Computed values

2H-SiC (P63mc), (10-10) surface, 16.0 Å film, hydrogen-capped by WC => valence band maximum below the vacuum level 4.88 eV
AgLiF4 (P2_1/c), (001) face, 12.1 Å film by HSE06@PBE => valence band maximum below the vacuum level 10.22 eV
ferroelectric LN (R3c), (11-20) face, 10.3 Å film by PBEsol => valence band maximum below the vacuum level 6.98 eV
NiCoF4 (Cmmm), (010) face, 6.7 Å film by PBE => valence band maximum below the vacuum level 6.04 eV
diamond cubic silicon, (111) face, 15.7 Å film, hydrogen-capped by LDA => valence band maximum below the vacuum level 4.66 eV
Sb2Te3 (antimony tritelluride) (R-3m), ultrathin sheet, 3 layers by PBE+D3(BJ) => valence band maximum below the vacuum level 4.56 eV
ordered MgS0.5Te0.5 (P3m1), (11-20) face, 8.6 Å film by PBEsol => valence band maximum below the vacuum level 5.82 eV
ordered Ga0.5Al0.5N (P3m1), (11-20) face, 6.3 Å film by PBE => valence band maximum below the vacuum level 5.83 eV